First-principles data

a-SiO2 (4.1 OH/nm²) after the reaction O-H* + Ru(tmm)(CO)3 → O-Ru(CO)3(tmm·H)*, reaction Ru(CO)3(tmm·H)* + H2 → RuH(CO)3(tmm·H)* + H* (with that H on an atom that held the fragment), 10 Pa gas pressure, 1.45 nm² cell by transition-state theory on ωB97M-V//r2SCAN+rVV10 (remark: not checked against measurements; a by-product's leaving isn't counted; a product has no bond to the surface, and might desorb; one patch of a glass that a learned potential made; other bonds change too; the product can fall back, so it assumes a further step that takes 1 s; the slab has a lower form; with estimated vibrations) → log10(net TOF / s⁻¹) at 150 °C, without competing reactions -12.5, log10(net TOF / s⁻¹) at 250 °C, without competing reactions -9.5, log10(net TOF / s⁻¹) at 350 °C, without competing reactions -7.9, log10(net TOF / s⁻¹) at 450 °C, without competing reactions -8.1